We ran r²SCAN on the H_{i}-Ti_{Si} complex in 4H-silicon carbide (P63mc) (4H structure, charge state -1, at the silicon site coordinated by 4 carbon atoms at 1.88 to 1.89 Å) (remark: such values missed their lab check; the frozen core may make Si's shifts 10 to 20% too large) and found that its initial-state EB(defective) − EB(pristine) for Si 2p, averaged over 3 atoms 2.3 Å from the defect center is -0.40 eV and its initial-state EB(defective) − EB(pristine) for Si 2p, averaged over 3 atoms 3.2 Å from the defect center is -0.37 eV.